First-principles data

Within PBEsol, a (101)-oriented ThCr2Si2-type Co2SrP2 surface (3.5 Å film) (remark: doubtful) is found to have a density of states N(E) averaged over approximately EF ± 0.2 eV of 0.709 states/eV per atom and a spin polarization around the Fermi energy of -43.46 %.

Within PBE, VMnN2 [R-3m] is found to have a density of states N(E) averaged over approximately EF ± 0.2 eV of 0.690 states/eV per atom, a ⟨vF⟩ of 3.569 10⁵ m/s, a spin polarization around the Fermi energy of 11.25 % and a max. atomic spin moment ms of 2.501 Bohr magnetons.

Within r2SCAN, AgNiCuAl [P4mm] is found to have a density of states N(E) averaged over approximately EF ± 0.2 eV of 0.365 states/eV per atom and a ⟨vF⟩ of 7.184 10⁵ m/s.

The (110) surface of TiHfCN [P4/mmm] (6.7 Å film) was studied in PBEsol, where its density of states N(E) averaged over approximately EF ± 0.2 eV equals 0.309 states/eV per atom.

a (111)-oriented ZnAu3 surface [Pm-3m] (11.6 Å film) was studied in PBEsol (remark: doubtful: the k-mesh, or the interpolation on it, may be too coarse), where its density of states N(E) averaged over approximately EF ± 0.2 eV equals 0.437 states/eV per atom.

Within LDA, NbTaTiC3 [I4mm] is found to have a density of states N(E) averaged over approximately EF ± 0.2 eV of 0.336 states/eV per atom.

Within PBE, MoVN2 [P-3m1] is found to have a density of states N(E) averaged over approximately EF ± 0.2 eV of 0.494 states/eV per atom and a ⟨vF⟩ of 4.748 10⁵ m/s.

a (100)-oriented CoSc3C4 surface [Immm] (8.5 Å film) was studied in PBEsol, where its density of states N(E) averaged over approximately EF ± 0.2 eV equals 0.592 states/eV per atom.

Within r2SCAN+D3(BJ), a sheet of In2AsBi [P4mm] (3 layers) is found to have a density of states N(E) averaged over approximately EF ± 0.2 eV of 0.235 states/eV per atom.

Within LDA, a (110)-cut slab of V2CB (about 8 Å thick ({100} on the underlying cubic axes), with Ti for the outermost V) is found to have a density of states N(E) averaged over approximately EF ± 0.2 eV of 0.337 states/eV per atom.

Within PBE, Sn2CuNi3 [P-6m2] is found to have a density of states N(E) averaged over approximately EF ± 0.2 eV of 0.479 states/eV per atom.

Within WC, a (0001)-cut slab of elemental silver (Ag) (about 7 Å thick) (remark: doubtful) is found to have a density of states N(E) averaged over approximately EF ± 0.2 eV of 0.308 states/eV per atom.

Within r2SCAN, D022 Ni3Cr (remark: not the ground state) is found to have a density of states N(E) averaged over approximately EF ± 0.2 eV of 0.884 states/eV per atom, a ⟨vF⟩ of 2.651 10⁵ m/s, a spin polarization around the Fermi energy of 53.91 % and a max. atomic spin moment ms of 1.998 Bohr magnetons.

The (100) surface of Co2Cu [I4/mmm] (5.1 Å film) was studied in PW91, where its density of states N(E) averaged over approximately EF ± 0.2 eV equals 0.903 states/eV per atom, its spin polarization around the Fermi energy equals -63.54 % and its max. atomic spin moment ms equals 1.828 Bohr magnetons.

Within r2SCAN, a (100)-oriented Ti2SiGe surface [Pmn21] (3.7 Å film) is found to have a density of states N(E) averaged over approximately EF ± 0.2 eV of 0.702 states/eV per atom.

Within PBEsol, a (0001) film of Ni2In3 (about 11 Å thick, with Ag for the outermost In) is found to have a density of states N(E) averaged over approximately EF ± 0.2 eV of 0.573 states/eV per atom.

The (001) surface of rock-salt ScN [Fm-3m] (8.9 Å film) was studied in LDA, where its density of states N(E) averaged over approximately EF ± 0.2 eV equals 0.018 states/eV per atom.

a (110)-oriented GaInSe2 surface [P4/mmm] (11.3 Å film) was studied in PBE, where its density of states N(E) averaged over approximately EF ± 0.2 eV equals 0.397 states/eV per atom.

Within PBE, a (11-20)-oriented Nb4C3 surface [R3m] (7.8 Å film) is found to have a density of states N(E) averaged over approximately EF ± 0.2 eV of 0.706 states/eV per atom.

A (11-20)-cut slab of chromium diboride (CrB2) (about 7 Å thick, with W for the outermost Cr) was studied in PBEsol, where its density of states N(E) averaged over approximately EF ± 0.2 eV equals 0.695 states/eV per atom and its max. atomic spin moment ms equals 0.707 Bohr magnetons.

A 2D form of NbYSe4 [P2/m] (1 layer) was studied in optB88-vdW, where its density of states N(E) averaged over approximately EF ± 0.2 eV equals 0.158 states/eV per atom.

a (11-20)-oriented WTiN surface [P3m1] (4.5 Å film) was studied in PBEsol, where its density of states N(E) averaged over approximately EF ± 0.2 eV equals 0.662 states/eV per atom.

The (11-20) surface of TlIn [R-3m] (5.2 Å film) was studied in revPBE, where its density of states N(E) averaged over approximately EF ± 0.2 eV equals 0.624 states/eV per atom.

Within PW91, a (11-20)-oriented Al4AuPd surface [R-3m] (6.4 Å film) is found to have a density of states N(E) averaged over approximately EF ± 0.2 eV of 0.482 states/eV per atom.

Within PBEsol, a (010)-oriented Al3Cu surface [C2/m] (5.6 Å film) (remark: doubtful) is found to have a density of states N(E) averaged over approximately EF ± 0.2 eV of 0.401 states/eV per atom.

A (010) film of CoFe (about 10 Å thick ({110} on the underlying cubic axes), with W for the outermost Fe) was studied in PBE, where its density of states N(E) averaged over approximately EF ± 0.2 eV equals 1.202 states/eV per atom, its spin polarization around the Fermi energy equals -47.58 % and its max. atomic spin moment ms equals 2.711 Bohr magnetons.

Within PBE, the (100) surface of β-Sn [I41/amd] (17.8 Å film) (remark: doubtful: the k-mesh, or the interpolation on it, may be too coarse) is found to have a density of states N(E) averaged over approximately EF ± 0.2 eV of 0.526 states/eV per atom.

Within LDA, the (001) facet of frohbergite (iron ditelluride) (11.5 Å film) (remark: doubtful) is found to have a density of states N(E) averaged over approximately EF ± 0.2 eV of 0.806 states/eV per atom.

Within r2SCAN, the (100) surface of WMoSi4 [Cmmm] (9.1 Å film) is found to have a density of states N(E) averaged over approximately EF ± 0.2 eV of 0.391 states/eV per atom.

The (010) surface of CrNb2CN2 [Imm2] (6.5 Å film) was studied in LDA, where its density of states N(E) averaged over approximately EF ± 0.2 eV equals 0.524 states/eV per atom, its spin polarization around the Fermi energy equals 20.10 % and its max. atomic spin moment ms equals 2.658 Bohr magnetons.

A (11-20) film of NbN (about 8 Å thick, with Hf for the outermost Nb) was studied in PBE, where its density of states N(E) averaged over approximately EF ± 0.2 eV equals 0.615 states/eV per atom.

Within PW91, a (010)-oriented MoW surface [Cmmm] (18.0 Å film) is found to have a density of states N(E) averaged over approximately EF ± 0.2 eV of 0.672 states/eV per atom.